DFT results

According to vdW-DF-cx, Mg₂Zn₂SnSiO₈ [Imm2] has a mean electron effective mass of 0.27 electron masses.
According to PET-MAD-S 1.6 (machine-learned potential), Pb₅SeTe₄ [C2/m] has a shear modulus (Hill average) of 20.30 GPa, a Young's modulus (Hill average) of 52.05 GPa, a Poisson's ratio (Hill average) of 0.282, a longitudinal speed of sound in a polycrystal of 2.903 km/s, a transverse speed of sound in a polycrystal of 1.599 km/s and an elastic Debye temperature of 163.8 K.
At the PBE level, HgMgZn4S4Se2 [Cm] shows a mean electron effective mass of 0.14 electron masses.
According to PBE+D3(BJ), In₂GaP₂As(010) [Imm2] (4.2 Å thick) (remark: doubtful: it includes the strain energy of another functional's geometry) has a surface energy of 0.65 J/m².
According to BLYP, CoCu₃(110) [Pmmm] (6.1 Å thick) has a density of states within about 0.2 eV of the Fermi level of 0.820 states/eV per atom, a spin polarisation near the Fermi level of -57.76 % and a largest spin moment on one atom of 1.527 μB.
At the WC level, InGa₂N₃(100) [Cmc2₁] (14.9 Å thick) (remark: doubtful: it includes the strain energy of another functional's geometry) shows a surface energy of 1.81 J/m².
At the PBEsol level, niobium monophosphide(112̄0) [P6̄m2] (11.6 Å thick) (remark: doubtful: it includes the strain energy of another functional's geometry) shows a surface energy of 2.65 J/m².
According to HSE06@PBE, rutile germanium(IV) oxide(001) [P4₂/mnm] (5.8 Å thick) has an electron affinity of 5.53 eV.